Calculated properties

manganese rhenium sulfide (MnReS4) in P-1, triclinic, -1.5% [001] uniaxial strain by PBE+D3(BJ) => lattice parameter a 6.197 Å, unit-cell edge length b 6.210 Å, lattice parameter c 6.237 Å, density 6.124 g/cm3, mean distance to the closest neighbouring atom 2.281 Å, minimum first-shell coordination distance d_min of S 2.231 Å